Calculated properties

- PbIn2ZrO6 in R32, at 4.5 GPa: HSE06@PBE computed bandgap energy 3.29 eV
- Mo2SeTe3 in P3m1: GW (G₀W₀@PBE) (remark: doubtful) computed bandgap energy 0.74 eV